{"formula": "Ti3NbCN3(010) surface", "sg": "No. 8", "case": "slab thickness = 6.0 Å", "xc": "DFT-PBEsol", "work function Φ [eV]": 3.63}
{"formula": "lithium lanthanum vanadium oxide LiLaVO4", "sg": "No. 129", "case": "(100) surface plane, slab thickness = 3.8 Å", "xc": "DFT-r2SCAN", "work function Φ [eV]": 2.66}
{"formula": "W2Ag intermetallic", "sg": "No. 164", "case": "(11-20) surface plane, slab thickness = 9.3 Å", "xc": "DFT-PBE", "surface formation energy [J m-2]": 2.20}
{"formula": "PbSnTe2", "sg": "P4/mmm", "case": "(110) surface, 6.4 Å film", "xc": "CHGNet 0.3.0 (machine-learned potential)", "surface formation energy [J m-2]": 0.05}